compound; symmetry; case; method; result
Y3TbNa4Te8; R-3m; -; r2SCAN+rVV10; energy separation ΔE to the next valence band 0.00 eV
SnLi2Rb2O4; C2/m; 119Sn Mössbauer spectroscopy; r2SCAN meta-GGA; "isomer shift (IS) at the Sn site relative to CaSnO3 or SnO2 0.38 mm/s; quadrupole splitting (QS) at the Sn site 1.06 mm/s; principal EFG component V_zz at the Sn site 11.1 ×10²¹ V/m²; η_Q(Sn) 1"
Mo3V3Si2; R32; -; r2SCAN meta-GGA; theoretical electronic band gap 0.0 eV
PuNaRbCl6; P-31c; -; r2SCAN+U; m(Pu) 3.86 Bohr magnetons
RuCoRbCl6; C2; -; r2SCAN+U+rVV10; "rubidium 4p occupation number per atom 6.0; occupied Rb 4p band centre relative to the VBM -10.27 eV; cobalt 3d occupation number per atom 7.2; occupied Co 3d band centre relative to the VBM -4.01 eV; ruthenium 4d occupation number per atom 6.6; occupied Ru 4d band centre relative to the VBM -2.26 eV"
Cs3PmBi2Te6; C2/m; -; r2SCAN+rVV10; "effective electron mass at 2° to the a direction 0.32 m_e; electron effective mass along the b axis 0.38 m_e; electron effective mass at 2° from the normal to the ab plane 4.4 m_e"
Pu3InK4O12; I4/mmm; -; HSE06 hybrid DFT; theoretical electronic band gap 2.0 eV
Ga2IrRhBa; I-4m2; -; r2SCAN meta-GGA; "Ba 5d partial density of states at the Fermi level per eV per Ba atom 0.23; Rh 4d partial density of states at the Fermi level per eV per Rh atom 0.15; Ir 5d partial density of states at the Fermi level per eV per Ir atom 0.20; Ga 4s partial density of states at the Fermi level per eV per Ga atom 0.040; Ga 4p partial density of states at the Fermi level per eV per Ga atom 0.22"
VCeLaN4; Cmcm; -; r2SCAN meta-GGA; "real part of the dielectric constant at a wavelength of 633 nm 12; imaginary permittivity ε″ at 633 nm 12"
InPb2NaCl8; P2/m; -; r2SCAN+rVV10; "lead 6s occupation number per atom 2.0; occupied Pb 6s band centre relative to the VBM -5.96 eV; lead 6p occupation number per atom 1.2; indium 5s occupation number per atom 0.8; occupied In 5s band centre relative to the VBM -6.71 eV; indium 5p occupation number per atom 1.4"
Cs3AmF7; Cm; -; HSE06 hybrid DFT; theoretical smallest direct band-gap energy E_g,dir 3.55 eV
BiZr3; P4/mmm; -; r2SCAN meta-GGA; "unscreened plasma frequency 3.99 eV; v_F,rms 3.99 ×10⁵ m/s; ρ·λ 13.2 ×10⁻¹⁶ Ω m²; smallest intraband plasma frequency 3.98 eV; maximum plasma frequency 3.99 eV; resistivity × MFP along the best axis 12.4 ×10⁻¹⁶ Ω m²"
CuPd3; Imm2; -; r2SCAN meta-GGA; net magnetic moment μ 0.2 μB per atom
SnBiSe; R3m; -; HSE06 hybrid DFT; theoretical electronic band gap 0.0 eV
AcCoPaO5; C2/c; -; HSE06 hybrid DFT; theoretical electronic band gap 4.1 eV
NaCs2As7; P21/c; -; r2SCAN+rVV10 shifted to the HSE06 gap; "theoretical absorption onset energy minus bandgap 0.15 eV; direct absorption onset at α = 10 μm⁻¹ 2.55 eV; linear absorption coefficient (direct transitions, 589 nm) 0.00 per μm; ideal solar conversion efficiency of a 0.5 micron thick PV cell without phonon-assisted absorption 15.9 %"